First-principles data

Q: What does DFT (PBE) give for rhombohedral Ga4PAs3 (space group R3m) (-1.5% axial strain in the [0001] direction)?
A: The conduction-band effective mass is 0.04 mₑ.
Experimentally, GaP0.25As0.75 (alloy, F-43m) has an electron mass of 0.15 m_e (5.7e+18 carriers per cm³, 300 K, n-type, reflectivity and Faraday rotation).

Q: What does GLLB-SC give for GeTiO4 (space group Pmn21) (on the lattice of GeSiO4)?
A: The conduction-band effective mass is 1.19 mₑ.

Q: What does DFT (PBEsol) give for 24R-zinc sulfide (space group R3m) (-1% axial strain in the [0001] direction)?
A: The conduction-band effective mass is 0.17 mₑ.
As measured, unstrained ZnS (hexagonal (C6v)) has an electron mass of 0.28 m_e (single crystal).

Task: estimate the DFT (PBEsol) result for tetragonal Ba2ZrTiO6 (space group P4/mmm) (+4.5% axial strain in the [001] direction) (remark: doubtful).
Answer: conduction-band effective mass 0.66 mₑ